formula  symmetry  theory  remark  E_form [eV/atom]  experiment
Cd4Hg2SeSTe4  C2  r2SCAN  -  -0.46  -
ordered Sn₀.₅Ge₀.₅Se₀.₅Te₀.₅  R3m  PBEsol  -  -0.26  -
β-GaSe  P63/mmc  PBE+rVV10L  doubtful: it includes the strain energy of another functional's geometry  -0.56  GaSe (phase not stated): formation enthalpy -146.4 kJ/mol, or -0.7587 eV/atom (298 K)
jadeite (NaAlSi2O6)  C2/c  PBE  -  -2.73  formation enthalpy -3025.1 kJ/mol, or -3.1353 eV/atom (jadeite, 298 K, assessed for consistency with phase equilibria)
Ca₆Ag₆As₅P  P6̄  PET-OMat-S (machine-learned potential)  -  -0.77  -
rock-salt YAs  -  r2SCAN  -  -1.84  formation enthalpy -77.4 kcal/mol (NaCl structure)
Cs2ZnCdCl3Br3  P3m1  PBE  -  -1.44  -
ordered Ga₀.₈₇₅Al₀.₁₂₅P₀.₃₇₅As₀.₆₂₅  Pm  PET-MAD-S 1.6 (machine-learned potential)  -  -0.49  -
ScZnAlO₄  R3m  PBEsol  -  -2.55  -
otavite (CdCO₃)  -  MACE-MPA-0 (machine-learned potential)  -  -1.52  formation enthalpy -747 kJ/mol, or -1.55 eV/atom (G0_1, 298 K)
CoCuFe4O8  F-43m  PBEsol  -  -1.19  -
CdGeFe₄O₈  F4̄3m  PBE  -  -1.19  -